Simulation summary

r²SCAN run on 4H-SiC, Mg replacing Si (MgSi), in its lowest form at each charge (remark: not checked against measurements) finished: relaxation volume of the defect with charge -1, electron chemical potential at the VBM = 7.6 Å3, relaxation volume for q = -1, EF at the CBM = 7.2 Å3, formation energy shift per percent of tensile biaxial (001) strain, q = -1, at EF = EV = -151 meV/%, minimum ∂E_form/∂ε over orientations, uniaxial tension along [100] with lateral relaxation, charge state -1, Fermi level at Ev = -97 meV/%, maximum strain derivative of the defect formation energy over orientations, uniaxial tension along [100], charge state -1, Fermi level at the VBM = -42 meV/%
r²SCAN run on Os [P6₃/mmc], interstitial O diffusion, at the highest saddle for diffusion in three dimensions, O next to 4 Os (remark: rough, from a coarse k-mesh) finished: relaxation volume ΔV_rel = 11.5 Å3
r²SCAN run on Al5W [P6322], off-center Cl on W's site finished: relaxation volume in a 216-site supercell = 17.0 Å3, minimum interatomic distance between the defect atom and Al = 2.31 Å, Cl defect-atom offset from the site center, Δr = 1.02 Å
DD-r²SCAN run on alpha-quartz SiO2 [P3221], N on O's site next to interstitial F, in its lowest form at each charge (remark: not checked against measurements) finished: relaxation volume of the defect with charge +1, electron chemical potential at the VBM = 8.3 Å3, relaxation volume for q = +1, EF at the CBM = 29.0 Å3
r²SCAN run on Cu₃Al [Pmmn], antisite Al on the Cu sublattice (AlCu), the 2b Cu site, with the a axis shorter than b finished: relaxation volume in a 192-site supercell = 4.0 Å3, minimum interatomic distance between the defect atom and Cu = 2.52 Å, Al defect-atom offset from the site center, Δr = 0.09 Å
DD-r²SCAN run on zinc-blende InP, defect pair of O replacing P and an In-site vacancy (OP–VIn), in its lowest form at each charge finished: relaxation volume of the defect with charge -1, electron chemical potential at the VBM = -28.1 Å3, relaxation volume for q = -1, EF at the CBM = -42.2 Å3, minimum dE_f/dε over defect orientations for biaxial tensile strain in the (001) plane, q = -1, EF at the VBM = 92 meV/%, biaxial strain coefficient of the defect formation energy ((001) plane, tensile positive), highest value over all orientations, charge state -1, Fermi energy at the valence-band edge = 125 meV/%, minimum ∂E_form/∂ε over orientations, uniaxial tension along [110] with lateral relaxation, charge state -1, Fermi level at Ev = 24 meV/%, maximum strain derivative of the defect formation energy over orientations, uniaxial tension along [110], charge state -1, Fermi level at the VBM = 99 meV/%
DD-r²SCAN run on wurtzite GaN [P63mc], interstitial Cu, in its lowest form at each charge (remark: not checked against measurements) finished: relaxation volume of the defect with charge +1, electron chemical potential at the VBM = 10.6 Å3, relaxation volume for q = +1, EF at the CBM = 16.6 Å3, formation energy shift per percent of tensile biaxial (001) strain, q = +1, at EF = EV = -248 meV/%, strain sensitivity of the charged-state formation energy at the VBM, q = +1, uniaxial tensile stress along [100], signed per unit tensile strain = -83 meV/%
r²SCAN run on rock-salt MgO, defect pair of Al replacing Mg and a Mg-site vacancy (AlMg–VMg), in the lowest form on its migration path (remark: a rival form or path lies close; not checked against measurements) finished: relaxation volume of the defect with charge -1, electron chemical potential at the VBM = -1.4 Å3, relaxation volume for q = -1, EF at the CBM = -11.2 Å3
DD-r²SCAN run on cubic Y2O3 [Ia-3], vacancy of Y, in its lowest form at each charge (remark: not checked against measurements) finished: defect relaxation volume for q = 0 = 4.5 Å3
GGA-PBEsol run on fluorite-type CoSi₂, defect pair of Mg replacing Co and a Co-site vacancy (MgCo–VCo), in the lowest form on its migration path (remark: not checked against measurements) finished: relaxation volume ΔV_rel = 9.0 Å3
DD-r²SCAN run on w-AlN, defect pair of Si replacing Al and an Al-site vacancy (SiAl–VAl), in its lowest form at each charge (remark: not checked against measurements) finished: relaxation volume of the defect with charge -1, electron chemical potential at the VBM = 1.0 Å3, relaxation volume for q = -1, EF at the CBM = -6.1 Å3, formation energy shift per percent of tensile biaxial (001) strain, q = -1, at EF = EV = -147 meV/%, minimum ∂E_form/∂ε over orientations, uniaxial tension along [100] with lateral relaxation, charge state -1, Fermi level at Ev = -71 meV/%, maximum strain derivative of the defect formation energy over orientations, uniaxial tension along [100], charge state -1, Fermi level at the VBM = -27 meV/%
r²SCAN run on α-Al₂O₃ [R3̄c], Co replacing Al (CoAl), in its lowest form at each charge (remark: not checked against measurements) finished: relaxation volume of the defect with charge +1, electron chemical potential at the VBM = 0.3 Å3, relaxation volume for q = +1, EF at the CBM = 8.2 Å3
r²SCAN run on cubic NiAl [Pm-3m], substitutional Cl impurity at the Al site finished: relaxation volume in a 216-site supercell = 7.2 Å3, minimum interatomic distance between the defect atom and Ni = 2.36 Å, Cl defect-atom offset from the site center, Δr = 0.46 Å, Bader charge of the Cl defect atom = -0.72 e
r²SCAN run on MoSi2 [I4/mmm], Ni on Si's site (remark: it's magnetic in only some functionals) finished: relaxation volume in a 225-site supercell = 0.3 Å3, minimum interatomic distance between the defect atom and Si = 2.44 Å, Ni defect-atom offset from the site center, Δr = 0.07 Å, Bader charge of the Ni defect atom = -0.29 e, m_loc(Ni defect), sign relative to the total moment of the cell = 0.42 μ_B
HSE run on diamond cubic Si [Fd-3m], N on Si's site next to a vacancy of Si, in its lowest form at each charge finished: defect relaxation volume for q = 0 = -34.1 Å3, lower bound over defect orientations of the formation energy change per unit tensile biaxial strain in the (001) plane, defect charge 0 = 212 meV/%, largest (most positive or least negative) strain derivative of the formation energy among defect orientations, (001) biaxial tension, q = 0 = 363 meV/%, rate of change of the formation energy with uniaxial-stress tensile strain along [110], q = 0, lowest value over orientations = 17 meV/%, rate of change of the formation energy with uniaxial-stress tensile strain along [110], q = 0, highest value over orientations = 322 meV/%
GGA-PBEsol run on 3C-Ag, substitutional P (PAg) (remark: this method missed its lab check) finished: relaxation volume ΔV_rel = -1.1 Å3, slope of the defect formation energy versus biaxial strain in the (111) plane (tensile positive) = 9 meV/%, strain coefficient of the formation energy for uniaxial stress along [100], tension positive = 1 meV/%